Simulation summary

Q: What does LAK on r2SCAN geometries give for a Ga atom (bonded to 5 O at 1.88 to 1.96 Å) in amorphous form of InGaZnO4 (melt-quench model no. 1, without defects) (remark: such values missed their lab check; a learned potential made the glass)?
A: The nuclear quadrupole coupling constant C_Q of ⁷¹Ga is 19.8 MHz.

Task: estimate the transition-state theory on optB88-vdW//r2SCAN+rVV10 result for the reaction C5H13O2Si* + H2O → C5H14O3Si + H* at a full inhibitor layer of trimethoxy(propyl)silane (bound by Si(nPr)(OMe)3 + H* → SiC5H13O2* + CH4O; 2.8 per nm²) on amorphous SiO2 with 4.1 OH per nm² (1.45 nm² cell, gas at 10 Pa) (remark: r2SCAN+rVV10 missed its lab check on layers' densities and losses; one patch of a glass that a learned potential made; the slab has a lower form).
Answer: Arrhenius parameter Ea for the rate constant from the adsorbed state at 250 °C 1.29 eV, log10 of the rate constant from the adsorbed state in s⁻¹ at 250 °C -1.0, log10 of the backward rate constant (s⁻¹) at 250 °C 4.9, log10 k_des (k_des in s⁻¹) for the gaseous product at 250 °C 11.4 and base-10 logarithm of the reactive sticking coefficient, 250 °C -13.7